Simulation summary

When SiH3CH3 adsorbed on W(110) is calculated with rev-vdW-DF2, the zero-point energy change on adsorption is -0.04 eV, the net Bader charge on the adsorbate is -0.62 e, the work function change on adsorption (one adsorbate per 1.14 nm²) is -0.47 eV and the highest harmonic wavenumber of the adsorbate is 3037 cm-1.
When MoCl5 adsorbed on a full inhibitor layer of acetic acid (bound by AcOH + OH* → C2H3O2* + H2O; 5.6 per nm²) on Cu2O(100) surface bearing 5.6 bridging OH groups per nm², representing the native oxide of copper (1.43 nm² cell) is calculated with transition-state theory on rev-vdW-DF2//r2SCAN+rVV10 (remark: not checked against measurements; its electronic state is in doubt; with estimated vibrations), the Arrhenius activation energy of molecular desorption (400 °C) is 0.59 eV, the log10 of the rate constant of molecular desorption in s⁻¹ (250 °C) is 11.1, the log10 of the rate constant of molecular desorption in s⁻¹ (400 °C) is 12.4 and the log10 of the rate constant of molecular desorption in s⁻¹ (550 °C) is 13.1.
We ran r2SCAN + spin-orbit coupling + Boltzmann transport with a constant relaxation time on YCd3 (Cmcm) (r2SCAN structure, axes c < a < b) (remark: the same calculation in r2SCAN missed its lab check on Hall coefficients for a constant mean free path; the mean Hall coefficient's sign depends on the scattering that is assumed) and found that its ordinary weak-field Hall coefficient at 295 K (negative if electron-like) (field along a) is -1.49 ×10⁻¹⁰ m³/C, its ordinary weak-field Hall coefficient at 295 K (negative if electron-like) (field along b) is -1.35 ×10⁻¹⁰ m³/C, its ordinary weak-field Hall coefficient at 295 K (negative if electron-like) (field along c) is 0.263 ×10⁻¹⁰ m³/C and its ordinary weak-field Hall coefficient at 295 K (negative if electron-like) (averaged over directions) is -0.859 ×10⁻¹⁰ m³/C.
We ran RPBE on rescaled r2SCAN geometries on cleavage on the (100) plane of NiSi (Pnma) (MnP-type structure, axes b < a < c, cut between atomic planes 0.87 Å apart, with Ni outermost on one side and Si on the other) (remark: not checked against measurements; may be of another magnetic state) and found that its relaxed work of separation (both faces together, in the 1×1 cell) is 3.89 J/m².
We ran r²SCAN on H trapped at a vacancy of Zr in ZrSi2 (Cmcm) (H next to 1 Si and 1 Zr) (remark: not checked against measurements) and found that its binding energy of interstitial H to the vacancy (positive if they attract, without zero-point energy) is 0.49 eV.
When Ta substituting for one Ir atom at a depth of 0.6 Å in Si-terminated IrSi(011) (axes b < a < c) is calculated with BEEF-vdW on rescaled rev-vdW-DF2 geometries (remark: the same calculation in rev-vdW-DF2 missed its lab check on pure metals), the substitution energy (Ta taken from solid Ta, Ir returned to solid Ir) is 1.44 eV and the segregation energy (from the like site 3.5 Å deep, negative if this site is favored) is 0.61 eV.
We ran DD-r2SCAN on a C_i center in monoclinic Ga2O3 (net spin 1 μB at charge +3 and 0 μB at charge +2, in a metastable form at charge +3) (remark: one charge is never the lowest (negative U); one vibration describes it poorly; the host also self-traps holes; such barriers missed their lab check, and real ones can be far lower) and found that its classical capture barrier from the configuration-coordinate curves (hole capture at charge +2) is 0.02 eV and its Marcus capture barrier (hole capture at charge +2) is 0.04 eV.
We ran HSE06 + a hydrogenic model with r2SCAN's band mass on Br on O's site in MgO (Fm-3m) (remark: the host's gap may be too narrow; this method missed its lab check) and found that its transition level above valence band (+1/0) is 6.49 eV and its transition level below conduction band (+1/0) is 0.05 eV.
When the reaction C4H12NSi* + NH3 → C4H14N2Si + H* at a full inhibitor layer of bis(dimethylamino)dimethylsilane (bound by SiMe2(NMe2)2 + H* → SiC4H12N* + C2H7N; 0.7 per nm²) on methyl-terminated amorphous SiO2 with residual OH (2.8 Si-CH3 and 1.4 OH per nm²), a model of SiOCH (1.45 nm² cell) is calculated with ωB97M-V//r2SCAN+rVV10 (remark: r2SCAN+rVV10 missed its lab check on layers' densities and losses; one patch of a glass that a learned potential made; the slab may have a lower form), the activation barrier (from the adsorbed state) is 1.51 eV, the transition-state energy (relative to the separated reactants) is 1.14 eV, the reaction energy (from the separated reactants to the adsorbed products) is 0.29 eV, the reaction energy (from the separated reactants to the separated products) is 1.20 eV and the desorption energy of the gaseous product is 0.91 eV.
We ran ωB97M-V//ωB97X-D3(BJ) on the gas-phase electron-impact dissociative ionization e + MoBr(CO)3 → Mo(CO)3⁺ + Br + 2e (remark: not checked against measurements) and found that its thermochemical threshold energy at 0 K is 10.83 eV.
We ran PBEsol on rescaled r2SCAN geometries on a free-standing 0.44 nm diameter [10-10] nanowire of MoP (P-6m2) (6 atoms per repeat, as Mo3P3, 300 K, current along the wire) (remark: not checked against measurements; partly reconstructed from the ideal cut; very sensitive to the Fermi level) and found that its ballistic conductance is 1.08 G₀, its ballistic conductance per cross-sectional area is 0.550 ×10¹⁵ S/m², its ratio to the bulk's ballistic conductance per area is 0.888, its ratio to the bulk's conductivity (at the same constant relaxation time) is 0.479 and its share of the ballistic conductance in the majority spin channel is 94 %.
We ran HISS + transition-state theory with a kT/h prefactor on regular O atom near the a-SiO2/a-InGaZnO4 interface (5.6 Å into the amorphous SiO2 from interface 1, total charge +1, reaction: O-H → H on another O, sought towards the channel's middle) (remark: one path at one site in one model; not checked against measurements) and found that its log10 of the zero-point-corrected forward rate per second (at 125 °C) is 8.6 and its log10 of the zero-point-corrected forward rate per second (at 400 °C) is 10.6.
When a C atom (bonded to 3 H and C; one of 2 alike) of intact adsorbed acetone on bare Cu(111) (coverage 1.14 per nm²) is calculated with PBEsol ΔSCF on r2SCAN+rVV10 geometries, the core-level C 1s binding energy (from the Fermi level, calibrated to one measured line) is 285.12 eV.
We ran PBEsol (partly with r2SCAN force constants) + T-matrix and Boltzmann transport on C on Al's site in zinc-blende AlAs (F-43m) (neutral, 1 unpaired electron, 1e20 defects/cm³) (remark: the same calculation in r2SCAN missed its lab check; leaves out scattering by the defect's spin or reorientation; the change in the bonds probably reaches beyond the atoms calculated; from a small supercell, whose images affect the defect strongly) and found that its reduction of the lattice thermal conductivity at 300 K is 35 % and its added thermal resistivity at 300 K is 7.7 m K/kW.
We ran PBE0-D3(BJ) on the gas-phase reaction Zn(NEt2)2 → ZnH(NEt2) + EtN=CHMe and found that its magnitude of the transition state's imaginary frequency is 674 cm-1, its C-H distance in the transition state (breaking bond) is 1.613 Å, its Zn-N distance in the transition state (breaking bond) is 2.042 Å and its Zn-H distance in the transition state (forming bond) is 1.678 Å.
When one Ne atom in 7 at.% F-doped silica glass (SiOF) modeled as Si36F8O68 (at one cell's bottleneck, in a ring of 8 Si and 8 O atoms, centred 1.78 Å from the nearest atom of the undisturbed glass, closest contact Ne to F 2.37 Å) is calculated with PBE0-D3(BJ) on r2SCAN+rVV10 geometries (remark: not checked against measurements; the glass is a bond-switching model; the top is approximate, as no saddle converged), the barrier to permeation (highest point of the easiest path through the glass, relative to the free gas) is 0.48 eV and the barrier to diffusion (highest point of the easiest path through the glass, relative to the lowest site) is 0.57 eV.
When a (10-10)-oriented surface of tantalum silicide TaSi2 (P6_422) (outer planes as cut: Ta/Si2/Si/Ta2 at depths of 0.0/0.7/1.3/2.1 Å) is calculated with r2SCAN+rVV10//rev-vdW-DF2 (remark: not checked against measurements), the surface energy (at mid-range chemical potentials) is 3.0 J/m².
We ran harmonic transition-state theory on RPBE//rev-vdW-DF2 on SiCl3CH3* dissociation into CH3* and SiCl3* on Ni(111) (remark: the path may rise further; only an estimate, as no saddle converged; further bonds break past the saddle; the reactant is unbound in this method, so this means little) and found that its log10 of the forward rate constant in s⁻¹ (200 °C) is 3.3, its log10 of the forward rate constant in s⁻¹ (300 °C) is 4.8 and its log10 of the forward rate constant in s⁻¹ (400 °C) is 5.8.
We ran HSE on Cr on Hf's site in HfZrO4 (Pc) (an ordered alloy, in its lowest form at each charge) (remark: the supercell may bias an open shell's anisotropy; not checked against measurements) and found that its slope of the formation energy with tensile biaxial strain in the (001) plane (charge 0) is 35 meV/% and its slope of the formation energy with tensile strain under uniaxial stress along [100] (charge 0) is -30 meV/%.
When the reaction GaF(OH)2(g) + e⁻ → Ga(OH)2⁻(g) + F(g) is calculated with PBE0-D3(BJ)//ωB97X-D3(BJ) (remark: not checked against measurements), the thermochemical threshold energy at 0 K is 3.22 eV.
When zinc and tungsten co-doped ZrO2, monoclinic P21/c polymorph, 3.12% and 3.12% of cation sites respectively (stress-free, one quasi-random Zr30ZnWO64 cell) is calculated with LDA, the mean static permittivity (at fixed strain) is 20.3, the lowest principal static permittivity (at fixed strain) is 16.7, the middle principal static permittivity (at fixed strain) is 21.2 and the highest principal static permittivity (at fixed strain) is 23.1.
When the gas-phase reaction Ir(iPr-amd)(cod) → Ir(cod) + iPr-amd (cod: 1,5-cyclooctadiene, iPr-amd: N,N'-diisopropylacetamidinato) is calculated with a collision-limit estimate on ωB97M(2)//PBE0-D3(BJ) (remark: not checked against measurements), the log10 of an upper bound on the high-pressure rate constant in s⁻¹ (200 °C) is -33.0, the log10 of an upper bound on the high-pressure rate constant in s⁻¹ (300 °C) is -23.4 and the log10 of an upper bound on the high-pressure rate constant in s⁻¹ (400 °C) is -16.7.
We ran DD-r2SCAN on the Cl_O–V_O center in corundum (Al2O3) (in its lowest form at each charge) (remark: the supercell may bias an open shell's anisotropy; not checked against measurements) and found that its slope of the formation energy with tensile biaxial strain in the (001) plane (charge 0) is -366 meV/%, its slope of the formation energy with tensile strain under uniaxial stress along [100] (charge 0, minimum over orientations) is -157 meV/% and its slope of the formation energy with tensile strain under uniaxial stress along [100] (charge 0, maximum over orientations) is -85 meV/%.
We ran r2SCAN ΔSCF on r2SCAN+rVV10 geometries on a C atom (bonded to 3 H and C, and to Ru of the surface) of intact adsorbed acetylacetone (enol) on bare RuAl (110) substrate (coverage 1.00 per nm²) (remark: its lab check passed, but had no case like this) and found that its core-level C 1s binding energy (from the Fermi level, calibrated to one measured line) is 285.02 eV.
When a C_i center in zirconium nitride ZrN (Fm-3m) (most stable site, C takes a site of N and pushes that atom out, C next to 1 N, host N displaced off the lattice sites, C taken from diamond) is calculated with PBEsol on rescaled r2SCAN geometries (remark: not checked against measurements), the solution energy (without zero-point energy) is 4.28 eV.
When the (104)/[010] STGB in C11b MoSi2 is calculated with r2SCAN + Landauer transport (remark: this method missed its lab check on pure metals' clean boundaries; sensitive to the cell, as the crystal has few channels; may not be converged), the specific resistance is 13.8 fΩ m², the mean electron reflection probability is 65.4 % and the Landauer conductance per area is 0.04745 ×10¹⁵ S/m².
When an O atom (bonded to 3 In and 1 Zn at 2.12 to 2.18 Å) in reduced-density amorphous InGaZnO4 (ρ = 5.53 g cm⁻³) (defect-free, quenched sample 6) is calculated with HSE06 on r2SCAN geometries (remark: such values missed their lab check; a learned potential made the glass), the quadrupole coupling C_Q of ¹⁷O is 2.72 MHz.
We ran scalar-relativistic r2SCAN on the tellurium–rhenium neutral-atom pair in isolation (lowest electronic state found, relative to the separate atoms) (remark: not checked against measurements; lacks spin-orbit coupling, which matters here) and found that its interaction energy (1.1 Å apart) is 198.8 eV, its interaction energy (1.2 Å apart) is 129.9 eV, its interaction energy (1.3 Å apart) is 85.57 eV, its interaction energy (1.4 Å apart) is 56.21 eV, its interaction energy (1.5 Å apart) is 36.28 eV and its interaction energy (1.6 Å apart) is 22.48 eV.
When the reaction Ir(hfac)(CO)2* + O* → Ir(CO)2* + CF3C(O)2CHC(CF3)O* on Ir(111) (hfac: hexafluoroacetylacetonate) is calculated with RPBE//rev-vdW-DF2 (remark: this method puts whole depositions too far uphill), the reaction energy (each species adsorbed separately) is -0.30 eV.
We ran PBEsol on HSE06 geometries on a Mn_Hf center in baddeleyite-type HfO2 (charge -2, spin 5/2, about C1 symmetry, nucleus: O with 2 Hf at 1.98 to 1.99 Å and 1 Mn at 2.24 Å, 2.24 Å from the atom with the most spin) (remark: the sign means little, as η is near 1) and found that its quadrupole coupling eQVzz/h of ¹⁷O is 0.40 MHz.
We ran ωB97M-V/SMD//B3LYP-D4 with no outer waters on the aqueous conversion of [Bi(HO2)2(H2O)4]⁺ (roughly octahedral, singlet, ligand bound by 2 O, protonated at O ×2) to [Bi(HO2)2(H2O)5]⁺ (pentagonal bipyramidal, singlet, ligand bound by 2 O, protonated at O ×2) (balanced by liquid water; ligand, in any protonation state: peroxide) (remark: not checked against measurements) and found that its standard Gibbs energy change at 25 °C is 14.8 kJ/mol.
When the reactant complex of the gas-phase reaction HF + cyclo[OSiH2OSiH2] → HOSiH2OSiH2F (singlet; second reactant: a molecular model of a siloxane ring of two Si; surface modeled: silica) is calculated with ωB97X-D3(BJ), the H-F distance (bond that the reaction breaks) is 0.95 Å, the H-F Mayer bond order (bond that the reaction breaks) is 0.95, the Si-O distance (bond that the reaction breaks) is 1.69 Å, the Si-O Mayer bond order (bond that the reaction breaks) is 0.97, the H-O distance (bond that the reaction forms) is 1.67 Å and the H-O Mayer bond order (bond that the reaction forms) is 0.09.